Calculated properties

Sc3Pd2Ga4 (P-6) by HISS+SOC → theoretical band gap 0.00 eV
Ba2SrTi3O9 (Amm2), under biaxial strain of -4.5% in the (010) plane by rigid-ion Morse (force field) (remark: doubtful) → volume 11.8 Å³ per atom
Ag4Cu3 (I4/mmm) by PET-OMat-S (machine-learned potential) → formation energy 0.07 eV per atom
Kr (Fm-3m), +3% biaxial strain parallel to (111), zero out-of-plane strain by mBEEF → theoretical smallest direct gap 7.753 eV [experiment: unstrained Kr (solid, Fm-3m): band gap = 11.6 eV (single crystal)]
half-Heusler ZrPdPb (F-43m) by HSE06 → formation energy -0.73 eV per atom
ordered GeS0.2Te0.8 (R-3m) by r²SCAN → onset of strong absorption (10 per μm) 0.682 eV, reflectance at 589 nm 76.64 %, refractive index at 589 nm 3.540, extinction coefficient at 589 nm 6.325, refractive index at 193 nm 1.574, extinction coefficient at 193 nm 1.228
Yb2O2S (P-3m1), pressure: 12 GPa by HSE06 (remark: doubtful: two programs disagree under PBEsol; 4f levels left out) → theoretical band gap 4.35 eV
BaAl2ZrO6 (R-3) by r²SCAN → density 4.353 g/cm³, mean distance to the nearest neighbour 1.993 Å, lattice constant a 5.147 Å, lattice constant c 18.88 Å, mean distance from the Zr site to its 6 nearest neighbours 2.096 Å
NaYCo4O8 (F-43m), under biaxial strain of -1% in the (001) plane by r²SCAN → theoretical band gap 1.69 eV
Fe4Co2PdNi (P4mm) by PBEsol → net magnetic moment 1.92 μB per atom
ordered Sc0.75In0.25N (C2/c) by r²SCAN → volume 11.8 Å³ per atom
IrNi12Ga3 (P4/mmm) by r²SCAN → formation energy -0.21 eV per atom
C14H8S6 (P21/c) by rVV10 (remark: doubtful: the cell isn't fully relaxed) → hole mass (harmonic mean over directions) 2.168 m_e
4H-ZnS (P6_3mc) by HSE06 → theoretical band gap 3.32 eV [experiment: band gap = 3.85 eV (4H)]
RuRh4Ni5 (P3m1) by PBEsol → volume 12.2 Å³ per atom
Ba2IrAu (R3m), +2.4% biaxial strain parallel to (0001), zero out-of-plane strain by PBEsol → mean Fermi velocity 2.197 10⁵ m/s, energy relative to the unstrained cell 12.57 meV/atom, mean in-plane stress, positive in tension 2.274 GPa
NiO2 (I41/amd) by LDA → density of states within about 0.2 eV of the Fermi level 0.558 states/eV per atom, energy relative to the P-3m1 structure 180.0 meV/atom
C18H14O2S2 (P-1) by LDA (remark: doubtful) → hole mass (harmonic mean over directions) 1.520 m_e
CoMo2Si2 (C2/m) by PET-OMat-S (machine-learned potential) → volume 13.4 Å³ per atom
Nb3Ag (Pm-3n) by PBEsol → Poisson's ratio (Hill average) 0.355, longitudinal speed of sound in a polycrystal 5.292 km/s, transverse speed of sound in a polycrystal 2.508 km/s, elastic Debye temperature 324.4 K
La3NbSb5 (P6_3/mcm) by PBEsol (remark: doubtful) → density of states within about 0.4 eV of the Fermi level 0.613 states/eV per atom
C4H7I2NS2 (Cc), pressure: 2.5 GPa by PBEsol+D3 (remark: doubtful) → mean electron effective mass 2.83 electron masses
TiNb2Ru4Al (R-3m) by HSE06 → elastic constant C33 427.7 GPa, elastic constant C44 145.1 GPa, Poisson's ratio (Hill average) 0.272, longitudinal speed of sound in a polycrystal 6.859 km/s, transverse speed of sound in a polycrystal 3.840 km/s, elastic Debye temperature 520.5 K
CoPt (P4/mmm), with the lattice vectors of RuPt by PBEsol+DMFT → theoretical band gap 0.00 eV [experiment: unstrained CoPt (phase not stated): band gap = 0 eV (metallic, no gap)]